Computed values

compound, symmetry, case, method, remark, result
Ga₄Al₂N₅P, Cm, -, mTASK, -, median optical transition energy 8.262 eV
WMn₂B₄, Immm, -, r2SCAN, doubtful, cell volume per atom 8.5 Å3/atom
InAl₅N₅Sb, P3m1, -, PET-MAD-S 1.6 (machine-learned potential), doubtful: it includes the strain energy of another functional's geometry, E_form -1.25 eV per atom
CsZnBiBr₆, P3̄1c, -, PBEsol, -, electron effective mass 0.90 m_0
HfFe₄Ag, F4̄3m, -, PBEsol, -, incompressibility 172 GPa
TiSnPtS6, R3, "+2% biaxial strain in the (0001) plane, other dimensions held", HSE06+D3, -, calculated Eg 1.40 eV
TiZrVTe₆, Cm, -, r²SCAN+rVV10, -, net spin moment 0.21 μ_B/atom
CaPbHfNbO₆, P4/nmm, -, r2SCAN, -, E_form -2.88 eV per atom
Ba2RuCdN, P4/mmm, on the lattice of Ba2RuZnN, SevenNet-0 (machine-learned potential), -, "C44 12.44 GPa; νH 0.346; speed of sound (longitudinal, polycrystalline) 3.538 km/s; transverse acoustic velocity vT in polycrystalline form 1.715 km/s; Debye temperature from elastic constants 189.5 K"
Mn₂Hg₃Se₂Te₃, C2/m, -, LDA, doubtful: it includes the strain energy of another functional's geometry, E_form 0.03 eV per atom
CsKTeSe, P3m1, "+2.4% uniaxial strain along [11-20], other dimensions held", SCAN, -, harmonic mean of the directional hole effective masses 1.886 m_0
Sc₆AsN₅, P31m, -, PBEsol, -, cell volume per atom 15.4 Å3/atom